Computed values

## Ba2SrMoO6 (Fm-3m)
r2SCAN results
highest O NQR frequency: 0.240 MHz